PBEsol predicts that Sr2TeSe in P4/mmm has a crystal density of 4.780 g/cc, an average nearest-neighbour interatomic distance of 3.212 angstrom, an average distance between Te and its 6 nearest neighbours of 3.213 angstrom and an average distance between Se and its 6 nearest neighbours of 3.213 angstrom.

PBE predicts that the hexagonal WC (11-20) surface (slab thickness = 8.8 Å) has a density of states within about 0.2 eV of the Fermi energy of 0.397 states/eV per atom.